a-InGaZnO4 (cooling rate 270 K/ps), O atom (bonded to 2 In, 1 Ga and 1 Zn at 1.90 to 2.28 Å), defect-free, quenched sample 8 by r2SCAN with semicore states (remark: such values missed their lab check; a learned potential made the glass) -> ¹⁷O quadrupolar coupling constant C_Q 1.23 MHz